DFT results

PBEsol predicts that the (001) rock-salt InAs surface (16.9 Å film) has an electronic DOS in a window of about ±0.2 eV centered on the Fermi energy of 0.582 states/eV per atom.

PBEsol gives MnNi2Al (Fm-3m) an electronic DOS in a window of about ±0.2 eV centered on the Fermi energy of 0.656 states/eV per atom, an average Fermi velocity of 4.363 10⁵ m/s, a spin polarisation near the Fermi level of -33.02 % and a largest local spin magnetic moment μ_spin of 3.215 μ_B.